{"compound": "ZrW2O8", "space_group": "P213", "system": "Ir on Zr's site", "method": "r2SCAN, against HSE06's band edges", "donor ionisation energy (EC − ED) [eV]": 3.30, "acceptor ionization energy [eV]": 2.58, "energy separation between the deepest defect level and the nearest band edge [eV]": 2.58}
{"compound": "Zn2SiO4", "space_group": "I-42d", "system": "interstitial Cl", "method": "r2SCAN, against HSE06's band edges", "donor ionisation energy (EC − ED) [eV]": 2.15, "acceptor ionization energy [eV]": 2.58, "energy separation between the deepest defect level and the nearest band edge [eV]": 2.15}
{"compound": "TiSn7O16 (titanium tin oxide)", "space_group": "No. 71", "system": "Ag_Sn center", "method": "r2SCAN, against HSE06's band edges", "donor ionisation energy (EC − ED) [eV]": 2.27, "acceptor ionization energy [eV]": 1.56, "energy separation between the deepest defect level and the nearest band edge [eV]": 1.56}
{"compound": "Y2Ti3O9", "space_group": "Pnma", "system": "Sn on Y's site", "method": "r2SCAN, against HSE06's band edges", "donor ionisation energy (EC − ED) [eV]": 0.83, "acceptor ionization energy [eV]": 3.05, "energy separation between the deepest defect level and the nearest band edge [eV]": 0.83}